First-principles data

Calculations on Al (R-3m) (at 5 GPa) with AM05 (remark: doubtful: it includes the strain energy of another functional's geometry) yield an enthalpy relative to the bcc structure of -86.91 meV/atom.